DFT results

* Ba3InSe4Br [I4/mcm]: r2SCAN+rVV10 formation energy -1.99 eV/atom
* CoRhPd [Cmcm]: r2SCAN meta-GGA magnetisation 1.00 T, spin polarisation at Fermi level -55 %
* Ca₂SnSe₃ [Immm]: r2SCAN+rVV10 hole mass (along b) 0.11 m_e, hole mass (along c) 1.3 m_e, hole mass (along a) 4.4 m_e
* Nb₃CrMn₈ [Cm]: r2SCAN meta-GGA formation energy 0.06 eV/atom
* GdCuW₂O₈ [P1̄]: r2SCAN meta-GGA field gradient Vzz (Gd) -7.55 ×10²¹ V/m², field gradient's asymmetry (Gd) 0.56, quadrupole coupling size (Gd) 232 MHz, highest NQR line (Gd) 122 MHz, field gradient Vzz (Cu) 7.20 ×10²¹ V/m², field gradient's asymmetry (Cu) 0.90
* CuSc₂SbO₆ [R3]: r2SCAN meta-GGA electron mass (in the ab plane) 0.58 m_e, electron mass (along c) 0.68 m_e
* Ba₄Pt₃Cu [Pmm2]: r2SCAN meta-GGA nearest neighbours (Pt–Cu) 2.61 Å, nearest neighbours (Pt–Pt) 2.96 Å, nearest neighbours (Ba–Cu) 3.18 Å, nearest neighbours (Ba–Pt) 3.20 Å
* SrCu4P2 [P42/mnm]: r2SCAN meta-GGA interband ε2 (0.5 eV) 9.8, interband ε2 (0.75 eV) 10, interband ε2 (1 eV) 21, interband ε2 (1.25 eV) 17, interband ε2 (1.5 eV) 13, interband ε2 (2 eV) 18
* YNi4Sn12 [Im-3]: r2SCAN meta-GGA unscreened plasma energy of free electrons 3.43 eV, lowest plasmon 14.29 eV, plasmonic quality −ε1/ε2 at 633 nm 0.37, sunlight absorbed by an opaque piece 32 %, daylight through a 10 nm film 14 %, mean interband ε2 from 800 to 2500 nm 59
* Ti₂NbCo₃ [Imma]: r2SCAN meta-GGA net magnetic moment 0.63 μB/atom
* manganese sulfate [C2/c]: r2SCAN+U distance to the next valence band of its spin 0.00 eV
* Ti₂Pd₂Cu₂InGa [P4̄m2]: r2SCAN meta-GGA field gradient Vzz (Ga) 1.41 ×10²¹ V/m², field gradient's asymmetry (Ga) 0.00, quadrupole coupling size (Ga) 5.83 MHz, highest NQR line (Ga) 2.92 MHz
* HoCu₄Cd [F4̄3m]: r2SCAN meta-GGA mean Bader basin volume (Ho) 15.2 Å³, mean Bader basin volume (Cu) 14.1 Å³, mean Bader basin volume (Cd) 18.8 Å³
* Pd7In [I4/mmm]: r2SCAN meta-GGA mean Bader basin volume (Pd) 15.6 Å³, mean Bader basin volume (In) 14.1 Å³
* CoPt₉Cu₂ [P4/mmm]: r2SCAN meta-GGA (remark: metallic, and in good metals electrons carry most of the heat) bulk over shear modulus 2.94, longitudinal sound speed 4.37 km/s, transverse sound speed 2.11 km/s, mean sound speed 2.37 km/s, Debye temperature 290 K, minimum lattice thermal conductivity 0.81 W/(m K)
* CePtSi₂ [Cmcm]: r2SCAN meta-GGA calculated band gap with spin-orbit coupling 0.00 eV; vs measured: band gap = 0 eV (a metal, no gap)
* VPd₆Ag₃ [P2₁/m]: r2SCAN meta-GGA volume 15.5 Å³/atom
* PdGe13Si17P [P1]: r2SCAN meta-GGA volume 21.0 Å³/atom
* Fe₂RhPt [P4/mmm]: r2SCAN meta-GGA states at Fermi level with spin-orbit coupling 0.51 per eV per atom, cohesive energy with spin-orbit coupling 5.17 eV/atom
* Ru2In2Ga [P4/mbm]: r2SCAN meta-GGA states at the Fermi level per eV per atom of its element (Ru 4d) 0.85, states at the Fermi level per eV per atom of its element (In 5s) 0.013, states at the Fermi level per eV per atom of its element (In 5p) 0.15, states at the Fermi level per eV per atom of its element (Ga 4s) 0.004, states at the Fermi level per eV per atom of its element (Ga 4p) 0.066
* Co₃RhAl₄ [P4/mmm]: r2SCAN meta-GGA unscreened plasma energy of free electrons 4.11 eV, least unscreened plasma energy over polarisations 3.09 eV, lowest plasmon 20.62 eV, sunlight absorbed by an opaque piece 47 %, daylight through a 10 nm film 31 %, width of hyperbolic range 0.00 eV
* Ba₂Mg₂As₂O [P6₃/mmc]: r2SCAN+rVV10 mean electron effective mass 0.37 m_e
* AgPd(IO₃)₃ [P1̄]: r2SCAN meta-GGA electrons per atom (filled shells, O 2p) 4.8, band centre from the valence band top (filled shells, O 2p) -3.56 eV
* C₆H₄O₂NI [P2₁]: r2SCAN+rVV10 shifted to the HSE06 gap refractive index at 589 nm (at 25° from c) 1.81, refractive index at 589 nm (along b) 1.95, refractive index at 589 nm (at 40° from a) 2.16
* VMoRhPt [Pmmm]: r2SCAN meta-GGA reflectance (450 nm) 64 %, reflectance (550 nm) 65 %, reflectance (633 nm) 66 %, reflectance (650 nm) 66 %
* bismuth vanadate [Cmcm]: r2SCAN shifted to the HSE06 gap refractive index at 589 nm (along a) 2.25, refractive index at 589 nm (along b) 2.24, refractive index at 589 nm (along c) 2.32; vs measured: BiVO4 (phase not stated): refractive index = 2.45 (at 670 nm, mean index), refractive index = 2.45 (single crystal, at 670 nm, mean refractive index)
* HfTiMnFe [F4̄3m]: r2SCAN meta-GGA site moments (Hf) -0.40 μB, site moments (Ti) -1.13 μB, site moments (Mn) 3.12 μB, site moments (Fe) 2.26 μB
* copper carbodiimide [Cmcm]: r2SCAN meta-GGA shear modulus 24.2 GPa, Young's modulus 63.3 GPa, Poisson ratio 0.31, density 3.92 g/cm³, hydrostatic bulk modulus 38.5 GPa, universal anisotropy index 10
* Ca₂Rh₅InB₂ [P4/mbm]: r2SCAN meta-GGA states at the Fermi level per eV per atom of its element (Ca 3d) 0.13, states at the Fermi level per eV per atom of its element (Rh 4d) 0.35, states at the Fermi level per eV per atom of its element (In 5s) 0.013, states at the Fermi level per eV per atom of its element (In 5p) 0.28, states at the Fermi level per eV per atom of its element (B 2p) 0.22
* CePt3B [P4mm]: r2SCAN meta-GGA colour CIELAB (L*) 80, colour CIELAB (a*) 5, colour CIELAB (b*) 1, colour CIELAB (C*) 5
* Ca2CrN3 [C2/c]: r2SCAN meta-GGA gap slope with pressure -10.0 meV/GPa, calculated gap slope with log volume 0.97 eV, calculated least direct gap slope with log volume 1.08 eV, log moment slope with log volume 0.63, hydrostatic bulk modulus 96.8 GPa
* SnIrTe₄ [C2/m]: r2SCAN+rVV10 nearest neighbours (Ir–Te) 2.66 Å, nearest neighbours (Sn–Te) 2.93 Å